N on the Ga site in wurtzite gallium(III) nitride in P6₃mc, no. 186 (energetically preferred configuration in each charge state) was studied in r²SCAN (remark: not checked against measurements), where its lowest principal value of the elastic dipole (positive if it expands the crystal) (charge 0) equals -13.8 eV, its middle principal value of the elastic dipole (positive if it expands the crystal) (charge 0) equals -13.8 eV and its highest principal value of the elastic dipole (positive if it expands the crystal) (charge 0) equals 7.7 eV.

Within HSE, monoclinic (P21/c) ZrO2 with Ca on 3.12% of the cation sites and Mo on 3.12% of the cation sites (stress-free, one quasi-random Zr30CaMoO64 cell) is found to have a mean static permittivity (at fixed strain) of 20.1, a lowest principal static permittivity (at fixed strain) of 16.5, a middle principal static permittivity (at fixed strain) of 20.9 and a highest principal static permittivity (at fixed strain) of 22.9.

Within rev-vdW-DF2 on r2SCAN+rVV10 geometries, one NO molecule in organosilicate glass (SiCOH) with CH2 as a quarter of its bridges (modelled as Si32C16O48H32) (at one cell's bottleneck, centred 1.82 Å from the nearest atom of the undisturbed glass, closest contact O to H 2.21 Å) (remark: not checked against measurements; the glass is a bond-switching model; the search can miss sites where the gas takes an electron or reacts) is found to have a barrier to permeation (highest point of the easiest path through the glass, relative to the free gas) of 0.11 eV and a barrier to diffusion (highest point of the easiest path through the glass, relative to the lowest site) of 0.39 eV.

Within RPBE on rescaled r2SCAN geometries, a single H atom inserted into amorphous WN (most favorable site in a single supercell, 1.03, 2.38 and 2.49 Å from nearby N atoms, zero-point energy not included) (remark: not checked against measurements; a learned potential made the glass) is found to have a solution energy at the most stable site (per atom, from H2 gas) of -0.05 eV.

Cu diffusing by the vacancy mechanism in HfB₂ (hafnium diboride) in P6/mmm, no. 191 (Hf-substitutional, in a pair with V_Hf, rich limits at Δμi = 0 or zero vacancy formation energy, whichever is reached first, without other compounds) was studied in optB86b-vdW on r2SCAN geometries (remark: the same calculation in r2SCAN missed its lab check; may not be converged with the cell's size; an upper bound; diffusion in real samples may be far faster), where its activation energy of diffusion with equilibrium vacancies (Hf-rich) equals 9.35 eV and its activation energy of diffusion with equilibrium vacancies (B-rich) equals 6.22 eV.

A Ga atom (bonded to 4 O; 3.99 Å from the defect) at interstitial H (charge +1; as a hydroxyl; nearest metals Zn at 2.4 Å, In at 2.5 Å, Zn at 2.6 Å, In at 2.7 Å and Ga at 3.0 Å) in a-In–Ga–Zn–O with cation ratio In:Ga:Zn = 4:2:3 was studied in r²SCAN (remark: such values missed their lab check; a learned potential made the glass; the sign means little, as η is near 1), where its quadrupole coupling C_Q of ⁷¹Ga equals 5.7 MHz and its field-gradient asymmetry η equals 0.90.

Within HSE06-D3(BJ)//r2SCAN+rVV10, the reaction Al(Me2amd)2* + H(Me2amd)(g) → Al(Me2amd)3* + H* (on O) (Me2amd = N,N'-dimethylacetamidinate) at a top Al atom (originally bonded to 3 O) on clean (0001)-oriented α-Al₂O₃ slab (simulation cell with a 1.37 nm² cross-section parallel to the surface) (remark: not checked against measurements; a state may be metastable) is found to have a reaction energy of the ligand's uptake of 0.07 eV.

Within a collision-limit estimate on ωB97M-V//PBE0-D3(BJ), the gas-phase reaction GaH2(vinyl) → GaH2 + vinyl (remark: not checked against measurements) is found to have a log10 of an upper bound on the high-pressure rate constant in s⁻¹ (200 °C) of -20.6, a log10 of an upper bound on the high-pressure rate constant in s⁻¹ (300 °C) of -13.9 and a log10 of an upper bound on the high-pressure rate constant in s⁻¹ (400 °C) of -9.1.

Within r²SCAN, an O atom (bonded to 2 In and 2 Zn; 3.15 Å from the defect) at interstitial H (charge -1; as H on metal; nearest metals In at 1.9 Å, In at 1.9 Å, Zn at 3.0 Å, Ga at 3.3 Å and In at 3.4 Å) in a-In–Ga–Zn–O with cation ratio In:Ga:Zn = 2:2:1 (remark: such values missed their lab check; a learned potential made the glass; usually not the lowest form at this charge) is found to have a quadrupole coupling C_Q of ¹⁷O of 2.86 MHz and a field-gradient asymmetry η of 0.07.

the aqueous cleavage of the Zn-O bond of Zn(OH)(H2O)2-OZn(OH)(H2O)2 (a cluster model of an oxide of In, Ga, Zn or Sn, such as IGZO or ITO) by acetic acid (3 additional explicit waters, etchant concentration 1 mol/L, via initial coordination of the entering group to the metal) was studied in B3LYP-D4/C-PCM (remark: this method missed its lab check; the metal has fewer neighbors than in many solids, so may react far more easily than its film; the metal may hold too few waters; ωB97M-V's barriers on metals are below measured ones; forms with a further bridge, which can be much lower, were left out), where its Gibbs energy rise at 25 °C (between the two points that set ωB97M-V's barrier) equals 28.2 kJ/mol.

Within rev-vdW-DF2, the band of the symmetric Si-H stretch of SiH3 bonded to Si (one mode per cell) at the reacting site after the step SiH4(g) → SiH3* + H* (at the two atoms of one dimer (bare Si and bare Si)) on clean Si0.25Ge0.75(001)-2×1 (cell covering 2.5 square nanometres) (remark: the product may have lower forms) is found to have a mean length of the stretching bonds of 1.500 Å.

Within rev-vdW-DF2//r2SCAN+rVV10, the reaction MoCl5 → MoCl4* + Cl* at a full inhibitor layer of acetylacetone (enol) (bound by Hacac + OH* → C5H7O2* + H2O; 3.1 per nm²) on OH-terminated amorphous Ta₂O₅ (4.7 OH nm⁻²) (cell footprint 1.27 nm²) (remark: not checked against measurements; from a constrained structure, not a true saddle; one patch of a glass that a learned potential made; other bonds change too; the slab has a lower form) is found to have a transition-state energy (relative to the separated reactants) of -0.29 eV and an activation barrier (from the adsorbed state) of 0.56 eV.

An O vacancy (charge +1; the missing O was bonded to 2 Ga and 1 Zn; nearest metals Ga at 1.9 Å, Zn at 1.9 Å, Ga at 2.5 Å, Zn at 3.0 Å and Ga at 3.4 Å) in gallium zinc oxide (amorphous, 1 Ga per 1 Zn) was studied in r²SCAN (remark: not checked against measurements; a learned potential made the glass; this form is never the stable one in HSE06), where its standard deviation of the whole ESR pattern from In, Ga and H hyperfine splittings equals 69.1 mT, its standard deviation of the whole ESR pattern from In, Ga and H hyperfine splittings (without the nucleus that adds most) equals 1.1 mT and its participation ratio of the spin (as a share of a cell of about 160 atoms) equals 0.041.

Al_Ge at the ISF on the (111) plane in Ge (germanium) in Fd3̄m, no. 227 (charge state -1) was studied in HSE06 on r2SCAN geometries (VASP) (remark: not checked against measurements), where its segregation energy (on the site nearest the fault plane, negative if bound) equals 0.001 eV and its segregation energy (on the lowest site near the fault, negative if bound) equals -0.005 eV.

Within rev-vdW-DF2, AlMe3 adsorbed on bare C54-TiSi2(001) (intact molecule, surface coverage 0.64 nm^-2) (remark: the thin slab distorts; the surface is metastable, as it has a lower form; a bond of the surface opens) is found to have a shortest bond from adsorbate C to surface Ti of 2.35 Å.

A Ga atom (with a share of the trapped electrons; neighbours O at 1.82, 1.89 and 1.89 Å; nearest metal Ga at 2.52 Å; 1.57 Å from the defect) at an O vacancy (charge 0; the missing O was bonded to 2 Ga and 1 Zn; nearest metals Ga at 1.5 Å, Ga at 1.6 Å, Zn at 2.0 Å, Zn at 2.7 Å and Zn at 3.6 Å) in gallium zinc oxide (amorphous, 1 Ga per 2 Zn) was studied in LAK ΔSCF on r2SCAN geometries (remark: not checked against measurements; a learned potential made the glass), where its core-level Ga 2p binding-energy shift (relative to its element's mean in the defect-free film) equals -0.34 eV.

Al–amidinate cleavage in adsorbed [MeC(NMe)2]AlCl yielding surface-bound AlCl and MeC(NMe)2 fragments on Al/Ir-terminated IrAl(110) (Me-amd: N,N'-dimethylacetamidinate) was studied in rev-vdW-DF2 (remark: this method missed its lab check), where its activation barrier from the adsorbed reactant equals 0.30 eV.

A defect pair of a substitutional B dopant and O in an interstitial position in diamond cubic silicon in Fd3̄m, no. 227 (energetically preferred configuration in each charge state) was studied in HSE, where its lowest principal value of the elastic dipole (positive if it expands the crystal) (charge -1, Fermi level at the valence band top) equals -9.2 eV, its middle principal value of the elastic dipole (positive if it expands the crystal) (charge -1, Fermi level at the valence band top) equals -8.5 eV and its highest principal value of the elastic dipole (positive if it expands the crystal) (charge -1, Fermi level at the valence band top) equals 6.4 eV.

Within r2SCAN+rVV10, La,Ge-codoped t-Hf₀.₅Zr₀.₅O₂ (P42/nmc) with 6.25% La and 3.12% Ge on the cation sublattice and 1.56% of O sites vacant for charge compensation (no applied stress, one SQS realization with cell contents Zr₁₅Hf₁₄La₂GeO₆₃) (remark: this method missed its lab check) is found to have an energy relative to the polar Pca21 phase of -16.7 meV per formula unit.

dissociative electron ionisation of an isolated SiHFCl₂ molecule into SiFCl₂⁺, atomic hydrogen and 2 outgoing electrons was studied in PBE0-D3(BJ)//ωB97X-D3(BJ) (remark: not checked against measurements), where its thermochemical threshold energy at 0 K equals 12.05 eV.

the breakup of the free Cu(CO)⁺ cation into a neutral Cu atom and the fragment ion CO⁺ was studied in ωB97M-V//ωB97X-D3(BJ) (remark: not checked against measurements), where its dissociation energy at 0 K equals 8.11 eV.

Within r2SCAN-D4//PBE0-D3(BJ), the gas-phase reaction Rh(MeCp)(chd) + NH3 → Rh(NH2)(chd) + MeCpH (chd: 1,3-cyclohexadiene) (remark: not checked against measurements) is found to have a reaction enthalpy at 298 K of 190.8 kJ/mol.

gaseous RuMeF2⁺ (quintet, cation of: difluoro(methyl)ruthenium) was studied in PBE0-D3(BJ)//ωB97X-D3(BJ) (remark: the singlet is spin-contaminated, so the true gap may differ much; a ground state's spin is unsure), where its electronic energy of the singlet relative to the quintet equals 0.53 eV.

Within LAK, Ga (gallium) in Cmcm, no. 63 (r2SCAN-relaxed structure, a < c < b) (remark: the lattice has imaginary phonons at 295 K in one or more functionals) is found to have a ballistic conductance per area (across the (001) plane) of 1.21 ×10¹⁵ S/m², a ballistic conductance per area (across the (100) plane) of 0.862 ×10¹⁵ S/m², a ballistic conductance per area (across the (010) plane) of 0.944 ×10¹⁵ S/m², a ballistic conductance per area (across the (110) plane) of 0.879 ×10¹⁵ S/m², a ballistic conductance per area (across the (101) plane) of 1.07 ×10¹⁵ S/m² and a ballistic conductance per area (across the (011) plane) of 1.14 ×10¹⁵ S/m².

Within r2SCAN ΔSCF on r2SCAN+rVV10 geometries, a C atom (in C5HF6O2, which has no bond to the surface; bonded to O and 2 C; one of 2 alike) of reacted hexafluoroacetylacetone (enol) (split into C5HF6O2 (with no bond to the surface) and H (on N)) on β-Si₃N₄(0001) (6.0 NH₂/nm², 6.0 NH/nm²) (surface concentration Γ = 0.67 nm⁻²) (remark: not checked against measurements; other products may be lower; less sure, as electrons probably drifted into a level that the hole pulls down) is found to have a core-level C 1s binding-energy shift (relative to C bonded to O and 2 C in gaseous Hhfac, 1.23, 1.43 and 1.54 Å from its heavy neighbours) of -3.46 eV and a final-state (screening) part of the C 1s shift (relative to C bonded to O and 2 C in gaseous Hhfac, 1.23, 1.43 and 1.54 Å from its heavy neighbours) of -1.07 eV.

Within transition-state theory on r2SCAN+rVV10, the reaction O-H* + Ru(acac)2(CO)2 → O-Ru(acac)(CO)2* + Hacac (Ru(acac)2(CO)2 = bis(acetylacetonato)dicarbonylruthenium) at a full inhibitor layer of bis(dimethylamino)dimethylsilane (bound by SiMe2(NMe2)2 + H* → SiC4H12N* + C2H7N; 2.1 per nm²) on OH-terminated amorphous SiO₂ (4.1 OH nm⁻²) (supercell area 1.45 nm², p_gas = 10 Pa) (remark: not checked against measurements; a structure isn't fully relaxed; from a constrained structure, not a true saddle; one patch of a glass that a learned potential made; the slab has a lower form; the top may be a constrained point on the way into the layer; with estimated vibrations) is found to have a log10 of the prefactor of the reaction from the adsorbed state in s⁻¹ (250 °C) of 11.0 and a log10 of the rate constant of the reaction from the adsorbed state in s⁻¹ (250 °C) of -11.8.

Within r2SCAN+rVV10, antipolar o-HfO₂ (Pbca) with Ce substituted at 6.25% of the cation sites (-2% biaxial strain relative to the polar phase's (111) plane, lowest-energy orientation for this phase, one Hf₃₀Ce₂O₆₄ SQS cell) (remark: not checked against measurements) is found to have an energy relative to the polar Pca21 film of -16.6 meV per formula unit.

Within optB88-vdW//rev-vdW-DF2, the reaction Sc(Me-amd)2* → Sc(Me-amd)* + Me-amd* on Al/Sc-terminated Al3Sc(111) (Me-amd: N,N'-dimethylacetamidinate) (remark: this method puts whole depositions too far uphill) is found to have a reaction energy (each species adsorbed separately) of 0.62 eV.

ZrCo₂Si₂ in I4/mmm, no. 139 (orientation-averaged, single crystal, diffuse surface scattering (p = 0)) was studied in RPBE + a Boltzmann size-effect model (remark: not checked against measurements; its bulk resistivity comes from a calculation that missed its lab check), where its thin-film resistivity at 295 K (5 nm thick) equals 29.5 μΩ cm, its thin-film resistivity at 295 K (10 nm thick) equals 22.6 μΩ cm, its thin-film resistivity at 295 K (20 nm thick) equals 18.9 μΩ cm and its thin-film resistivity at 295 K (50 nm thick) equals 16.7 μΩ cm.

Within HSE06 on r2SCAN+rVV10 geometries, a substrate-free HfO₂ film 6 cation layers thick, cut parallel to the (001) plane of the monoclinic P21/c crystal (2 substitutional (NH)_O per 26 Å² of each surface) (remark: not checked against measurements; sensitive to the arrangement of H) is found to have a magnitude of the difference between its faces' vacuum levels of 0.00 eV and a change in ionisation energy from the bare film (from the bulk band edge, mean of both faces) of -2.04 eV.

TaBr₅ (g) + 5 Al(CH₃)₃ (g) = Ta (s) + 5 Al(CH₃)₂Br (g) + 5 CH₃ (g) was studied in rev-vdW-DF2 (remark: this method missed its lab check, putting depositions too far uphill), where its electronic reaction energy equals 6.94 eV, its reaction free energy with each gas at 1 bar (200 °C) equals 3.70 eV, its reaction free energy with each gas at 1 bar (300 °C) equals 3.11 eV and its reaction free energy with each gas at 1 bar (400 °C) equals 2.52 eV.

Ga on Mg's site in MgAl2O4 spinel in Fd-3m was studied in r²SCAN (remark: this charge state isn't settled), where its distance from the Ga atom to its nearest neighbour, O (charge 0) equals 2.01 Å and its displacement of the Ga atom from the lattice site (charge 0) equals 0.00 Å.